Relaxed structures from a DFT study of Cu on Al's site in InAlP2 (P-4m2)

They can include metastable forms and reference structures, such as a clean host or a free molecule. Learned potentials proposed many of the starting structures, and made any amorphous part.

A periodic cell (Al11CuIn12P24, charge -2), relaxed in r2SCAN:
48
Lattice="-4.0164 -8.0328 -5.6938 4.0164 -8.0328 5.6938 -8.0328 4.0164 5.6938" pbc="T T T"
Al -5.989 -6.02 -2.886
Al -2.01 -10.007 -2.805
P -2.008 -12.052 -1.564
P -6.019 -8.025 -1.551
P -2.003 -7.981 -1.617
P -2.006 -4.069 -1.618
P -6.025 -4.025 -1.557
In -0.018 -16.002 0.05
In -0.018 -12.107 0.048
In -4.01 -12.048 0.002
In -0.058 -8.052 -0.039
In -8.03 -8.018 -0.003
In -3.95 -8.039 -0.043
In -8.009 -3.959 0.041
In -3.956 -3.998 -0.049
In -0.062 -3.99 -0.04
P 0.003 -10.04 1.549
P -4.014 -6.02 1.531
P -0.005 -6.02 1.524
P 0.052 -14.054 1.616
P -4.027 -10.036 1.558
P -8.033 -6.02 1.561
P -8.081 -2.012 1.613
P -4.01 -2.005 1.556
P 0.011 -2.002 1.553
Al -2 -10.053 2.844
Al -6.016 -6.033 2.846
Al -2.005 -6.026 2.825
Al 1.987 -6.026 2.839
Cu -10.039 -2.012 2.846
Al -6.054 -2.007 2.805
Al -1.995 -1.994 2.841
Al 1.997 -10.076 2.888
Al -6.028 -10.044 2.87
P -2.014 -8.03 4.13
P 2.008 -8.03 4.131
P -6.027 -4.016 4.134
P -2.01 -4.016 4.136
P -6.029 -0.004 4.143
P -6.03 -12.048 4.167
P -6.027 -8.035 4.162
In -4.005 -8.096 5.74
In 0 -8.032 5.69
In -4.027 -4.026 5.694
P -4.019 -2.006 7.248
P -4.026 -6.027 7.251
P -0.014 -6.022 7.253
Al -2.022 -6.019 8.556

A periodic cell (Al11CuIn12P24, atomic moments summing to 1.2 μB), relaxed in r2SCAN:
48
Lattice="-4.0164 -8.0328 -5.6938 4.0164 -8.0328 5.6938 -8.0328 4.0164 5.6938" pbc="T T T"
In -4.019 -7.998 -5.662
Al -6.064 -6.02 -2.84
P -6.04 -8.042 -1.563
P -2.019 -7.988 -1.63
P -2.018 -4.056 -1.633
P -2.009 -12.051 -1.544
P -6.053 -4.008 -1.544
In 0 -12.076 0.031
In -8.025 -8.033 0.014
In -4.002 -8.025 -0.047
In -4.002 -4.033 -0.042
In -8.031 -3.982 0.061
P -4.019 -10.028 1.537
P -0.019 -10.024 1.539
P -4.013 -6.032 1.533
P -0.006 -6.027 1.534
P -3.993 -2.019 1.525
P -0.001 -2.022 1.536
P -8.014 -6.028 1.571
P -0.006 -14.051 1.657
P -8.036 -1.999 1.667
Al -2.022 -10.04 2.849
Al -10.037 -6.026 2.829
Al -2.014 -6.032 2.839
Cu -10.048 -2.006 2.765
Al -5.984 -2.01 2.84
Al -2.003 -2.014 2.837
Al -6.014 -10.033 2.863
Al -6.003 -6.036 2.859
P -2.022 -8.038 4.146
P 2.009 -8.03 4.145
P -5.998 -4.022 4.141
P -2.008 -4.021 4.13
P -6.005 -0.001 4.146
P -6.019 -12.029 4.177
P -6.016 -8.04 4.176
In -8.052 -4.005 5.63
In -8.06 -0.01 5.635
In -4.01 -8.054 5.745
In -0.006 -8.028 5.692
In -4.002 -4.014 5.702
In -0.009 -4.017 5.697
P -0.028 -6.02 7.248
P -4.011 -6.013 7.265
P -4.009 -2.007 7.264
Al -6.033 -6.022 8.521
Al -6.032 -2.009 8.525
Al -2.013 -6.011 8.573

A periodic cell (Al11CuIn12P24, charge +2), relaxed in r2SCAN with forces of up to 0.25 eV/Å left:
48
Lattice="-4.0164 -8.0328 -5.6938 4.0164 -8.0328 5.6938 -8.0328 4.0164 5.6938" pbc="T T T"
Al -6.446 -6.008 -2.802
P -2.053 -12.027 -1.675
P -6.059 -8.02 -1.693
P -1.915 -7.878 -1.62
P -1.938 -4.195 -1.61
P -6.114 -3.999 -1.65
In -4.089 -8.029 -0.123
In -8.15 -4.014 -0.057
In -4.128 -4.039 -0.091
In -0.119 -15.599 -0.02
In -0.118 -12.509 -0.014
Cu -2.049 -6.003 0.094
P -4.052 -10.032 1.406
P -4.05 -2.015 1.426
P -0.024 -1.767 1.44
P -0.049 -10.29 1.46
P -8.052 -6.009 1.481
P -4.063 -6.048 1.491
P -0.066 -6.039 1.457
P -8.025 -2.001 1.561
Al -6.043 -10.027 2.748
Al -2.066 -10.04 2.714
Al -10.066 -5.976 2.746
P -9.927 -2.021 2.72
Al -2.037 -2.007 2.706
Al -6.1 -6.066 2.835
Al -2.055 -6.037 2.833
Al -5.995 -2.025 2.833
P 1.938 -8.056 4.036
P -2.05 -3.993 4.025
P -6.118 -11.992 4.087
P -6.117 -8.085 4.107
P -2.088 -8.073 4.056
P -5.999 -4.046 4.077
P -6.002 0.015 4.062
In -0.037 -3.992 5.543
In -4.1 -8.028 5.616
In -0.065 -8.041 5.57
In -4.008 -4.021 5.639
In -4.031 0.004 5.646
In -7.923 -4.168 5.687
In -7.924 0.126 5.683
P -0.176 -6.001 7.094
P -4.081 -6.041 7.178
P -4.048 -2.009 7.161
Al -6.077 -6.078 8.455
Al -2.119 -5.988 8.505
Al -6.066 -2.011 8.454

A periodic cell (Al11CuIn12P24, charge +4), relaxed in r2SCAN with forces of up to 0.17 eV/Å left:
48
Lattice="-4.0164 -8.0328 -5.6938 4.0164 -8.0328 5.6938 -8.0328 4.0164 5.6938" pbc="T T T"
Al -6.564 -6.006 -2.644
P -2.117 -12.019 -1.675
P -6.068 -8.032 -1.668
P -1.957 -7.857 -1.646
P -1.963 -4.208 -1.639
P -6.112 -3.982 -1.614
In -4.094 -8.017 -0.117
In -4.109 -4.027 -0.093
In -8.105 -3.996 0.016
Cu -2.035 -5.986 0.122
P -4.065 -10.009 1.423
P -0.076 -10.122 1.522
P -8.045 -6.02 1.498
P -4.03 -6.034 1.48
P -0.06 -6.04 1.529
P -4.08 -2.035 1.454
P -0.05 -1.942 1.504
P -8.084 -1.996 1.601
Al -6.066 -10.028 2.724
Al -10.055 -5.956 2.741
P -10.024 -2.014 2.679
Al -2.104 -2.024 2.748
Al -2.123 -10.024 2.761
Al -6.049 -6.018 2.786
Al -2.065 -6.039 2.879
Al -6.026 -2.028 2.854
P -5.991 -12.027 4.034
P -5.995 -8.053 4.05
P 1.895 -8.071 4.029
P -2.075 -8.068 4.097
P -6.006 -4.043 4.088
P -2.054 -3.999 4.061
P -5.997 0.01 4.071
In -8.073 -7.713 5.328
In -0.07 -8.075 5.627
In -4.02 -4.03 5.644
In -0.07 -3.97 5.603
In -4.055 -8.03 5.675
In -7.936 -4.048 5.671
In -7.922 0.007 5.671
In -4.035 -0.008 5.666
P -0.124 -6.015 7.086
P -4.073 -6.031 7.196
P -4.051 -2.021 7.17
Al -6.066 -6.105 8.444
Al -2.072 -6.038 8.454
Al -6.026 -2.013 8.455
In -4.05 -4.334 11.016

A periodic cell (Al11CuIn12P24, charge -1, atomic moments summing to 0.6 μB), relaxed in r2SCAN:
48
Lattice="-4.0164 -8.0328 -5.6938 4.0164 -8.0328 5.6938 -8.0328 4.0164 5.6938" pbc="T T T"
In -4.02 -7.984 -5.632
Al -6.048 -6.018 -2.851
Al -2.004 -10.061 -2.841
P -2.012 -8.02 -1.663
P -2.019 -4.023 -1.658
P -6.036 -8.041 -1.565
P -1.999 -12.063 -1.542
P -6.056 -4.01 -1.545
In -3.976 -8.03 -0.066
In -3.98 -4.015 -0.065
In -0.051 -4.012 -0.068
In -8.025 -8.037 0.006
In 0 -12.083 0.062
In -8.025 -3.977 0.072
P -4.025 -10.025 1.541
P -0.014 -10.011 1.542
P -4.006 -6.027 1.517
P -0.008 -6.024 1.516
P -3.994 -2.016 1.528
P 0.009 -2.03 1.536
P -8.017 -6.041 1.563
P 0.003 -14.051 1.655
P -8.043 -2.012 1.658
Al -2.017 -10.041 2.845
Al -6.001 -6.042 2.847
Al -2.009 -6.034 2.827
Al 1.993 -6.023 2.837
Cu -10.044 -2.003 2.833
Al -5.997 -2.013 2.826
Al -1.994 -2.011 2.83
Al -6.02 -10.037 2.87
Al 1.991 -10.017 2.863
P -2.032 -8.034 4.149
P -6.001 -4.025 4.132
P -2.006 -4.023 4.128
P -6.011 -0.006 4.141
P -6.023 -12.036 4.183
P -6.019 -8.038 4.178
P 2.014 -8.009 4.152
In -8.069 -4.016 5.622
In -0.006 -8.024 5.689
In -4.007 -4.022 5.7
In -0.001 -4.015 5.695
In -4.017 -8.069 5.769
P -4.021 -6.01 7.267
P -0.03 -6.018 7.252
P -4.014 -2.011 7.258
Al -2.02 -6.011 8.573

A periodic cell (Al11CuIn12P24, charge +1, atomic moments summing to 1.8 μB), relaxed in r2SCAN:
48
Lattice="-4.0164 -8.0328 -5.6938 4.0164 -8.0328 5.6938 -8.0328 4.0164 5.6938" pbc="T T T"
Al -6.031 -6.016 -2.824
P -6.037 -8.041 -1.567
P -2.029 -7.995 -1.647
P -2.016 -4.049 -1.648
P -2.013 -12.055 -1.544
P -6.032 -4.001 -1.545
In 0.007 -12.059 0.009
In -8.027 -8.038 0.019
In -4.011 -8.027 -0.024
In -12.032 -3.996 0.012
In -8.033 -4.001 0.047
In -4.002 -4.029 -0.018
P -4.012 -10.032 1.54
P -0.018 -10.029 1.543
P -4.011 -6.03 1.535
P -0.014 -6.027 1.543
P -4.02 -2.015 1.531
P -0.02 -2.015 1.541
P 0.037 -14.047 1.632
P -8.022 -6.031 1.567
P -8.073 -2.003 1.642
Al -10.047 -6.04 2.823
Al -2.02 -6.033 2.85
Cu -10.045 -2.008 2.828
Al -2.022 -2.018 2.846
Al -6.013 -10.033 2.852
Al -2.019 -10.031 2.851
Al -6.01 -6.036 2.852
Al -6.01 -2.016 2.862
P -6.018 -4.029 4.141
P -2.018 -4.023 4.132
P -6.013 -0.001 4.138
P -6.006 -12.036 4.159
P -6.015 -8.038 4.16
P -2.019 -8.038 4.157
P 2.013 -8.026 4.15
In -8.056 -4.004 5.649
In -4.022 -8.038 5.732
In -0.001 -8.026 5.696
In -4.009 -4.013 5.703
In -0.012 -4.013 5.694
In -8.054 -0.011 5.653
P 0.009 -6.016 7.243
P -3.997 -6.014 7.263
P -4.012 -2.009 7.262
Al -6.023 -6.006 8.513
Al -6.031 -2.009 8.523
Al -1.988 -6.015 8.56

A periodic cell (Al11CuIn12P24, charge +3, atomic moments summing to 0.5 μB), relaxed in r2SCAN with forces of up to 0.14 eV/Å left:
48
Lattice="-4.0164 -8.0328 -5.6938 4.0164 -8.0328 5.6938 -8.0328 4.0164 5.6938" pbc="T T T"
Al -6.536 -6.007 -2.692
P -2.075 -12.03 -1.67
P -6.071 -8.028 -1.677
P -1.935 -7.856 -1.652
P -1.948 -4.209 -1.643
P -6.114 -3.987 -1.629
In -4.09 -8.017 -0.127
In -4.116 -4.032 -0.09
In -8.133 -3.997 -0.017
Cu -2.034 -5.994 0.108
P -4.046 -10.02 1.4
P -4.058 -2.025 1.439
P -0.051 -10.216 1.49
P -8.054 -6.014 1.487
P -4.052 -6.041 1.485
P -0.056 -6.039 1.477
P -0.026 -1.84 1.474
P -8.078 -1.996 1.596
Al -6.037 -10.029 2.725
Al -2.083 -10.031 2.731
P -10.013 -2.016 2.684
Al -2.059 -2.016 2.725
Al -10.054 -5.968 2.752
Al -6.085 -6.039 2.811
Al -2.054 -6.039 2.848
Al -6.012 -2.024 2.833
P -6.046 -12.008 4.05
P 1.926 -8.061 4.037
P -2.053 -3.999 4.039
P -6.048 -8.072 4.062
P -2.079 -8.07 4.074
P -6.012 -4.039 4.077
P -6.012 0.009 4.065
In -8.088 -11.875 5.547
In -8.086 -8.205 5.553
In -0.063 -8.057 5.597
In -4.079 -8.034 5.639
In -4.018 -4.024 5.639
In -0.05 -3.987 5.567
In -7.939 -4.129 5.674
In -4.046 -0.009 5.662
In -7.934 0.091 5.674
P -0.155 -6.008 7.095
P -4.078 -6.04 7.179
P -4.052 -2.019 7.172
Al -6.062 -6.09 8.454
Al -2.108 -6.016 8.482
Al -6.056 -2.015 8.46

A periodic cell (Al23CuIn24P48, charge -2), relaxed in r2SCAN:
96
Lattice="0 8.0328 11.3876 8.0328 -12.0491 0 8.0328 12.0491 0" pbc="T T T"
In 8.021 -8.096 0.048
In 4.016 -4.002 0.007
In 8.028 -4.032 0.01
In 12.054 -4.034 0.011
In 8.024 0.006 -0.001
In 12.059 0.005 0.001
In 4.03 3.953 0.049
In 8.033 8.048 0.008
In 8.025 -11.987 0.052
In 4.028 0.061 0.052
P 8.033 6.023 1.548
P 12.048 6.022 1.546
P 8.087 -10.041 1.613
P 8.037 -6.031 1.556
P 4.01 -2.006 1.557
P 8.033 -2.008 1.551
P 12.047 -2.01 1.551
P 3.964 2.006 1.612
P 8.037 2.009 1.551
P 12.044 2.01 1.553
P 4.008 6.017 1.558
P 8.037 10.044 1.558
Al 6.028 -6.034 2.849
Cu 2.01 2.008 2.849
Al 5.983 2.007 2.801
Al 10.04 2.006 2.839
Al 14.098 2.008 2.802
Al 6.015 6.015 2.849
Al 10.039 6.014 2.85
Al 10.037 -6.053 2.896
Al 6.015 -2.002 2.851
Al 10.039 -1.999 2.856
Al 6.03 10.048 2.851
Al 10.039 10.07 2.896
P 6.026 -4.019 4.145
P 10.041 -4.001 4.149
P 2.011 0.046 4.076
P 6.013 0.005 4.141
P 14.072 0.005 4.141
P 2.009 3.973 4.075
P 6.013 4.009 4.139
P 10.042 4.007 4.147
P 14.069 4.009 4.14
P 6.023 8.031 4.146
P 10.042 8.014 4.145
P 10.043 0.007 4.153
In 0.072 4.033 5.649
In 3.946 4.033 5.648
In 8.105 12.041 5.65
In 8.035 -4.02 5.707
In 3.948 -0.01 5.651
In 8.013 -0.003 5.69
In 12.072 -0.002 5.69
In 8.015 4.013 5.684
In 12.067 4.014 5.685
In 4.014 8.029 5.707
In 8.035 8.035 5.7
In 12.047 8.036 5.701
P 4.009 2.012 7.216
P 8.033 2.008 7.247
P 12.048 2.009 7.247
P 8.031 6.016 7.248
P 12.05 6.018 7.249
P 8.031 10.041 7.247
P 12.051 10.04 7.25
P 8.038 14.063 7.217
P 8.034 -6.028 7.258
P 8.036 -2.005 7.253
P 4.013 6.021 7.257
P 4.013 10.044 7.253
Al 6.018 -2.011 8.547
Al 6.003 2.004 8.523
Al 6.018 6.029 8.545
Al 10.039 6.019 8.545
Al 14.061 6.03 8.547
Al 6.029 10.04 8.544
Al 10.039 10.038 8.539
Al 6.042 14.054 8.524
Al 10.039 14.059 8.519
Al 10.04 -2.007 8.569
Al 10.039 1.99 8.555
Al 2.006 6.044 8.563
P 6.032 0.006 9.826
P 2.008 4.013 9.837
P 6.025 4.011 9.83
P 10.042 4.01 9.841
P 14.058 4.012 9.831
P 6.022 8.03 9.834
P 10.043 8.028 9.84
P 14.063 8.029 9.838
P 6.019 12.055 9.826
P 10.041 12.052 9.833
P 10.042 -0.001 9.864
P 2.01 8.039 9.869
In 8.025 12.045 11.38
In 12.058 12.044 11.379

A periodic cell (Al23CuIn24P48, atomic moments summing to 1.2 μB), relaxed in r2SCAN:
96
Lattice="0 8.0328 11.3876 8.0328 -12.0491 0 8.0328 12.0491 0" pbc="T T T"
In 8.034 -12.009 0.033
In 8.036 -8.073 0.036
In 4.017 0.04 0.037
In 4.024 3.977 0.031
P 8.029 -6.031 1.547
P 4.018 -2.006 1.547
P 8.032 -2.01 1.538
P 12.05 -2.012 1.538
P 8.051 2.013 1.537
P 12.032 2.01 1.539
P 4.022 6.019 1.545
P 8.032 6.027 1.541
P 12.048 6.027 1.544
P 8.027 10.044 1.542
P 8.041 -10.045 1.643
P 4.005 2.013 1.638
Al 6.02 -6.025 2.846
Al 10.042 -6.036 2.839
Al 6.026 -2.006 2.843
Al 10.039 -2.01 2.833
Cu 2.008 2.01 2.767
Al 6.042 2.012 2.825
Al 10.039 2.009 2.841
Al 14.035 2.007 2.834
Al 6.027 6.026 2.845
Al 10.038 6.029 2.838
Al 6.02 10.043 2.843
Al 10.037 10.058 2.84
P 6.028 -4.015 4.14
P 10.044 -4.019 4.135
P 2.001 0.047 4.066
P 6.035 0.003 4.133
P 10.043 -0.004 4.136
P 14.048 -0.002 4.138
P 2.009 3.973 4.066
P 6.034 4.019 4.139
P 10.042 4.021 4.14
P 14.049 4.017 4.138
P 6.024 8.035 4.141
P 10.04 8.039 4.138
In 3.985 0.017 5.631
In 0.033 4.008 5.639
In 3.986 4.009 5.64
In 8.062 12.06 5.642
In 8.038 -4.017 5.689
In 8.034 -0.002 5.69
In 12.048 -0.004 5.692
In 8.034 4.016 5.695
In 12.05 4.014 5.695
In 4.014 8.035 5.69
In 8.034 8.038 5.689
In 12.049 8.038 5.686
P 8.04 -6.033 7.229
P 8.036 -2.009 7.241
P 4.017 2.008 7.221
P 8.037 2.003 7.247
P 12.045 2.003 7.247
P 4.008 6.019 7.231
P 8.031 6.026 7.243
P 12.05 6.027 7.241
P 4.011 10.041 7.247
P 8.033 10.052 7.228
P 12.046 10.056 7.22
P 8.034 14.061 7.221
Al 6.021 -1.999 8.53
Al 10.038 -2.011 8.55
Al 6.021 2.005 8.532
Al 2.006 6.031 8.54
Al 6.014 6.025 8.535
Al 10.04 6.029 8.535
Al 14.064 6.023 8.531
Al 6.025 10.044 8.534
Al 10.04 10.049 8.522
Al 6.029 14.053 8.528
Al 10.04 14.062 8.518
Al 10.04 1.998 8.551
P 6.033 -0.003 9.839
P 2.01 4.019 9.827
P 6.024 4.015 9.827
P 10.042 4.016 9.832
P 14.06 4.014 9.825
P 6.013 8.038 9.835
P 10.043 8.039 9.824
P 14.068 8.04 9.831
P 6.02 12.048 9.832
P 10.043 12.056 9.819
P 10.043 -0.012 9.859
P 2.01 8.04 9.858
In 4.016 4.021 11.379
In 8.03 4.011 11.378
In 12.054 4.01 11.377
In 8.031 8.038 11.374
In 12.05 8.037 11.376
In 8.036 12.052 11.372
In 12.046 12.052 11.377
In 8.034 16.07 11.375

A periodic cell (Al23CuIn24P48, charge -1, atomic moments summing to 0.6 μB), relaxed in r2SCAN:
96
Lattice="0 8.0328 11.3876 8.0328 -12.0491 0 8.0328 12.0491 0" pbc="T T T"
In 8.032 -8.074 0.063
In 0.007 0.045 0.066
In 4.017 0.045 0.062
In 4.026 3.973 0.06
P 8.031 -2.004 1.541
P 12.048 -2.006 1.541
P 8.05 2.013 1.542
P 12.031 2.012 1.544
P 8.032 6.021 1.546
P 12.045 6.022 1.548
P 8.044 -10.039 1.65
P 8.028 -6.014 1.554
P 4.014 -2.02 1.553
P 4.001 2.01 1.643
P 4.016 6.033 1.554
P 8.03 10.029 1.552
Al 6.022 -2.007 2.847
Al 10.038 -1.994 2.841
Cu 2.008 2.011 2.842
Al 6.032 2.01 2.824
Al 10.038 2.009 2.847
Al 14.043 2.009 2.834
Al 6.022 6.026 2.85
Al 10.037 6.012 2.848
Al 6.022 10.042 2.848
Al 6.02 -6.024 2.851
Al 10.038 -6.004 2.866
Al 10.038 10.025 2.868
P 2.004 0.012 4.044
P 2.004 4.009 4.043
P 6.026 -4.014 4.149
P 10.042 -3.986 4.147
P 6.033 0.001 4.139
P 10.042 0.004 4.146
P 14.05 -0.002 4.143
P 6.031 4.017 4.141
P 10.041 4.012 4.149
P 14.048 4.018 4.145
P 6.023 8.035 4.15
P 10.04 8.006 4.151
In 3.968 0.003 5.627
In 0.047 4.023 5.636
In 3.967 4.018 5.632
In 8.081 12.05 5.635
In 8.037 -4.012 5.705
In 8.029 -0.004 5.697
In 12.053 -0.004 5.699
In 8.027 4.016 5.699
In 12.052 4.016 5.703
In 4.012 8.04 5.705
In 8.033 8.036 5.702
In 12.048 8.036 5.701
P 8.039 -6.031 7.24
P 4.009 2.008 7.206
P 4.005 6.017 7.236
P 8.031 10.053 7.236
P 12.05 10.056 7.233
P 8.037 14.062 7.208
P 8.037 -2.004 7.257
P 8.034 2.005 7.251
P 12.044 2.004 7.253
P 8.027 6.023 7.252
P 12.051 6.026 7.254
P 4.009 10.046 7.26
Al 6.021 -2.001 8.544
Al 6.009 2.002 8.527
Al 6.008 6.027 8.539
Al 10.038 6.028 8.544
Al 14.068 6.031 8.543
Al 6.026 10.043 8.544
Al 10.039 10.046 8.528
Al 6.036 14.052 8.525
Al 10.038 14.06 8.511
Al 10.038 -2.008 8.574
Al 10.038 1.993 8.562
Al 2.005 6.037 8.553
P 6.035 0.003 9.843
P 2.008 4.012 9.827
P 6.019 4.013 9.825
P 10.041 4.016 9.836
P 14.061 4.014 9.825
P 6.006 8.034 9.842
P 10.041 8.039 9.832
P 14.075 8.041 9.845
P 6.016 12.052 9.836
P 10.041 12.057 9.822
P 10.043 -0.005 9.876
P 2.011 8.037 9.872
In 4.014 4.018 11.384
In 8.025 4.013 11.383
In 12.055 4.01 11.385
In 8.025 8.04 11.378
In 12.054 8.04 11.381
In 8.031 12.05 11.376
In 12.047 12.05 11.379
In 8.033 16.067 11.383

A periodic cell (Al23CuIn24P48, charge +1, atomic moments summing to 1.8 μB), relaxed in r2SCAN:
96
Lattice="0 8.0328 11.3876 8.0328 -12.0491 0 8.0328 12.0491 0" pbc="T T T"
In 8.053 -8.064 0.031
In 0.009 0.025 0.022
In 4.001 0.034 0.033
In 4.021 3.997 0.017
P 8.031 -2.008 1.541
P 12.052 -2.007 1.541
P 8.035 2.015 1.545
P 12.051 2.012 1.548
P 4.027 6.024 1.543
P 8.034 6.023 1.544
P 12.051 6.028 1.549
P 8.026 10.042 1.542
P 8.074 -10.052 1.62
P 8.036 -6.03 1.55
P 4.014 -2.003 1.552
P 3.974 2.028 1.618
Al 6.025 -6.023 2.845
Al 10.052 -6.026 2.839
Al 6.024 -2.008 2.843
Al 10.04 -2.009 2.833
Cu 2.008 2.008 2.843
Al 6.018 2.018 2.839
Al 10.039 2.01 2.843
Al 14.061 2.003 2.846
Al 6.028 6.029 2.846
Al 10.039 6.026 2.838
Al 6.022 10.04 2.845
Al 10.031 10.046 2.841
P 6.029 -4.015 4.145
P 10.046 -4.015 4.136
P 1.99 0.037 4.069
P 6.024 0.005 4.134
P 10.043 -0.002 4.134
P 14.057 -0.005 4.143
P 2.026 3.981 4.069
P 6.031 4.024 4.146
P 10.047 4.022 4.144
P 14.066 4.017 4.141
P 6.027 8.034 4.144
P 10.043 8.034 4.143
In 3.984 0.018 5.643
In 0.039 4.004 5.649
In 8.041 -4.015 5.687
In 8.034 0.003 5.686
In 12.046 0.002 5.69
In 3.997 4.017 5.662
In 8.037 4.019 5.696
In 12.056 4.015 5.692
In 4.016 8.039 5.686
In 8.034 8.034 5.687
In 12.051 8.033 5.687
In 8.055 12.052 5.662
P 8.045 -6.033 7.231
P 8.035 -2.003 7.239
P 4.016 2.007 7.228
P 8.035 2.008 7.244
P 12.05 2.007 7.248
P 4.011 6.028 7.235
P 8.029 6.031 7.25
P 12.055 6.027 7.247
P 4.016 10.043 7.243
P 8.035 10.041 7.237
P 12.045 10.057 7.224
P 8.038 14.057 7.23
Al 6.027 -2 8.531
Al 10.041 -2.006 8.539
Al 6.027 2.006 8.538
Al 10.041 2.006 8.544
Al 2.01 6.027 8.539
Al 6.013 6.026 8.54
Al 10.041 6.027 8.537
Al 14.068 6.017 8.535
Al 6.023 10.046 8.534
Al 10.04 10.045 8.53
Al 6.028 14.061 8.533
Al 10.041 14.061 8.528
P 6.035 -0.005 9.847
P 10.045 -0.005 9.846
P 2.013 4.018 9.829
P 6.023 4.017 9.833
P 10.042 4.018 9.833
P 14.064 4.015 9.834
P 2.01 8.04 9.845
P 6.01 8.043 9.845
P 10.044 8.038 9.832
P 14.067 8.041 9.832
P 6.025 12.048 9.833
P 10.046 12.052 9.826
In 4.014 4.02 11.381
In 8.033 4.012 11.377
In 12.053 4.017 11.377
In 8.03 8.039 11.379
In 12.051 8.037 11.381
In 8.035 12.051 11.376
In 12.047 12.051 11.383
In 8.039 16.064 11.378

A periodic cell (Al11CuIn12P24, charge +1, net moment 3 μB), relaxed in HSE06 with forces of up to 0.11 eV/Å left:
48
Lattice="-4.0164 -8.0328 -5.6938 4.0164 -8.0328 5.6938 -8.0328 4.0164 5.6938" pbc="T T T"
Al -6.044 -6.017 -2.82
P -6.031 -8.04 -1.558
P -2.031 -8.016 -1.643
P -2.018 -4.032 -1.644
P -2.011 -12.058 -1.537
P -6.026 -4.002 -1.539
In -8.028 -8.038 0.014
In -4.013 -8.028 -0.017
In -12.032 -4 0.01
In -8.034 -3.999 0.039
In -4.005 -4.029 -0.012
P -4.015 -10.033 1.539
P -0.016 -10.035 1.542
P -4.014 -6.03 1.533
P -0.01 -6.028 1.537
P -4.016 -2.015 1.528
P -0.02 -2.012 1.535
P 0.025 -14.046 1.633
P -8.02 -6.027 1.551
P -8.055 -2.003 1.632
Al -10.042 -6.053 2.812
Al -2.018 -6.029 2.848
Cu -10.041 -2.009 2.834
Al -2.019 -2.017 2.849
Al -6.016 -10.034 2.856
Al -2.02 -10.033 2.852
Al -6.015 -6.033 2.853
Al -6.003 -2.016 2.871
P -6.027 -4.027 4.149
P -2.012 -4.021 4.14
P -6.02 0 4.146
P -6.009 -12.039 4.163
P -6.016 -8.035 4.165
P -2.016 -8.036 4.155
P 2.011 -8.019 4.161
In -8.025 -8.039 5.699
In -4.019 -8.038 5.724
In -0.005 -8.028 5.697
In -8.058 -4.006 5.654
In -4.01 -4.014 5.697
In -0.008 -4.011 5.696
In -8.052 -0.012 5.658
P -3.997 -6.018 7.249
P 0.002 -6.019 7.236
P -4.01 -2.011 7.25
Al -6.018 -5.992 8.508
Al -6.026 -2.008 8.52
Al -1.993 -6.017 8.559

A periodic cell (Al11CuIn12P24, net moment 2 μB), relaxed in HSE06 with forces of up to 0.12 eV/Å left:
48
Lattice="-4.0164 -8.0328 -5.6938 4.0164 -8.0328 5.6938 -8.0328 4.0164 5.6938" pbc="T T T"
Al -6.081 -6.021 -2.843
P -6.034 -8.038 -1.553
P -2.016 -8.008 -1.623
P -2.015 -4.042 -1.626
P -2.007 -12.054 -1.539
P -6.049 -4.009 -1.543
In -0.005 -16.024 0.032
In -0.001 -12.081 0.029
In -8.026 -8.032 0.012
In -4 -8.027 -0.04
In -4.004 -4.034 -0.042
In -8.028 -3.973 0.058
P -4.022 -10.027 1.54
P -0.017 -10.035 1.534
P -4.018 -6.031 1.528
P -0.002 -6.028 1.527
P -3.979 -2.024 1.519
P -0.001 -2.014 1.528
P -8.013 -6.022 1.558
P -0.024 -14.05 1.659
P -8.016 -1.998 1.668
Al -2.02 -10.038 2.849
Al -10.035 -6.036 2.82
Al -2.014 -6.031 2.835
Cu -10.048 -2.008 2.755
Al -5.969 -2.009 2.841
Al -1.997 -2.013 2.844
Al -6.018 -10.035 2.869
Al -6.008 -6.032 2.863
P -2.022 -8.034 4.147
P -6.008 -4.017 4.148
P -2.006 -4.023 4.137
P -6.019 -12.034 4.185
P -6.015 -8.038 4.182
P 2.007 -8.025 4.154
P -6.011 -0.003 4.153
In -8.054 -4.01 5.64
In -8.058 -0.009 5.643
In -4.006 -8.062 5.744
In -0.01 -8.032 5.692
In -4.005 -4.016 5.7
In -0.006 -4.011 5.696
P -0.042 -6.019 7.235
P -4.013 -6.019 7.251
P -4.007 -2.008 7.253
Al -6.03 -6.012 8.518
Al -6.028 -2.009 8.524
Al -2.02 -6.014 8.572

A periodic cell (Al11CuIn12P24, charge -1, net moment 1 μB), relaxed in HSE06:
48
Lattice="-4.0164 -8.0328 -5.6938 4.0164 -8.0328 5.6938 -8.0328 4.0164 5.6938" pbc="T T T"
In -4.027 -7.982 -5.63
Al -6.064 -6.02 -2.858
P -2.009 -8.042 -1.663
P -2.02 -4.003 -1.655
P -6.029 -8.036 -1.554
P -2 -12.076 -1.534
P -6.046 -4.015 -1.544
In -3.966 -8.038 -0.064
In -0.047 -8.044 -0.066
In -3.977 -4.012 -0.063
In -0.058 -4.005 -0.064
In -4.017 -12.042 0.002
In -8.025 -8.034 0.005
In -0.005 -12.086 0.061
In -8.019 -3.973 0.066
P -4.025 -10.024 1.543
P -0.008 -10.02 1.541
P -4.015 -6.029 1.507
P -0.009 -6.026 1.501
P -3.982 -2.018 1.527
P 0.015 -2.024 1.532
P -8.016 -6.035 1.556
P -0.015 -14.049 1.651
P -8.023 -2.011 1.654
Al -2.014 -10.041 2.847
Al -2.011 -6.031 2.818
Al 1.992 -6.023 2.828
Cu -10.042 -2.004 2.836
Al -5.984 -2.01 2.83
Al -1.985 -2.008 2.834
Al -6.021 -10.039 2.876
Al 1.994 -10.001 2.866
Al -10.034 -6.062 2.855
Al -6.004 -6.039 2.854
P -2.028 -8.028 4.146
P -6.011 -4.02 4.144
P -2.004 -4.022 4.131
P -6.026 -12.04 4.194
P -6.019 -8.037 4.187
P 2.013 -7.997 4.16
P -6.019 -0.005 4.152
In -0.009 -8.029 5.689
In -4.007 -4.023 5.696
In -4.008 -8.074 5.763
P -0.045 -6.019 7.24
P -4.01 -2.011 7.248
P -4.026 -6.014 7.254
Al -2.029 -6.013 8.573
